Task: estimate the PBEsol result for ordered Ca0.5Sr0.5O2 [I422, No. 97] (+1.5% uniaxial strain along [001]).
Answer: lowest optical phonon frequency at Γ (imaginary shown as negative) 156.7 cm-1

Task: estimate the PBE result for C2O6Sn [C222, No. 21].
Answer: lowest optical phonon frequency at Γ (imaginary shown as negative) -260.4 cm-1

Task: estimate the PBE result for a 2D sheet of Al2BN3 (+1% biaxial strain in its plane).
Answer: lowest optical phonon frequency at Γ (imaginary shown as negative) 203.4 cm-1

Task: estimate the r2SCAN result for NiHf2 [Fm-3m].
Answer: lowest optical phonon frequency at Γ (imaginary shown as negative) 150.0 cm-1